Computed values

When MgRuRhGe [F-43m] is calculated with DFT-r2SCAN, the enthalpy of formation is -0.45 eV atom⁻¹.
When CaSc5Al3 [P63/mcm] is calculated with DFT-r2SCAN, the enthalpy of formation is -0.30 eV atom⁻¹.
When Sc4PbC2S [P-6m2] is calculated with DFT-r2SCAN, the enthalpy of formation is -1.15 eV atom⁻¹.
When Ag3Au2Zn2 [Immm] is calculated with DFT-r2SCAN, the enthalpy of formation is -0.08 eV atom⁻¹.
When Cs3AlP2 [P21/c] is calculated with r2SCAN+rVV10, the enthalpy of formation is -0.65 eV atom⁻¹.
When MgHfPd2Bi2 [I-42d] is calculated with DFT-r2SCAN, the enthalpy of formation is -0.56 eV atom⁻¹.
When MgHf3Zr4N8 [R-3m] is calculated with DFT-r2SCAN, the enthalpy of formation is -1.86 eV atom⁻¹.
We ran DFT-r2SCAN on TiV2Mo2 [Cmcm] and found that its enthalpy of formation is -0.07 eV atom⁻¹.
We ran r2SCAN+U on BiU3O4 [P4/mmm] and found that its enthalpy of formation is -2.88 eV atom⁻¹.
We ran DFT-r2SCAN on CsDy2CuS4 [Cmcm] and found that its enthalpy of formation is -1.91 eV atom⁻¹.
We ran DFT-r2SCAN on Ni3AuSi6 [R-3m] and found that its enthalpy of formation is -0.34 eV atom⁻¹.
When Pd4P [Pm] is calculated with DFT-r2SCAN, the enthalpy of formation is -0.41 eV atom⁻¹.
When ScHfCoZn [P4mm] is calculated with DFT-r2SCAN, the enthalpy of formation is -0.35 eV atom⁻¹.
We ran r2SCAN+rVV10 on Pd3IrSe8 [R-3m] and found that its enthalpy of formation is -0.30 eV atom⁻¹.
We ran DFT-r2SCAN on Cr3Rh5 [Cmmm] and found that its enthalpy of formation is -0.14 eV atom⁻¹.
We ran r2SCAN+U on Bi2CuRhO6 [P21/c] and found that its enthalpy of formation is -1.10 eV atom⁻¹.
We ran r2SCAN+U on Cs2NiPu3O12 [P-1] and found that its enthalpy of formation is -2.26 eV atom⁻¹.
When helvine (Be3Mn4Si3O12S) is calculated with r2SCAN+U, the enthalpy of formation is -2.69 eV atom⁻¹.
We ran r2SCAN+rVV10 on AgSb4 [P21/c] and found that its enthalpy of formation is 0.10 eV atom⁻¹.
We ran DFT-r2SCAN on Sr2Pt4Zn3Ge [P-4m2] and found that its enthalpy of formation is -0.77 eV atom⁻¹.
We ran DFT-r2SCAN on CaRh4Ga6 [P-6m2] and found that its enthalpy of formation is -0.61 eV atom⁻¹.
When C17H11N3 [P-1] is calculated with r2SCAN+rVV10, the enthalpy of formation is 0.07 eV atom⁻¹.
When AgAu6Sn [Amm2] is calculated with DFT-r2SCAN, the enthalpy of formation is -0.01 eV atom⁻¹.
When MnFe6Al3 [P21/m] is calculated with DFT-r2SCAN, the enthalpy of formation is -0.15 eV atom⁻¹.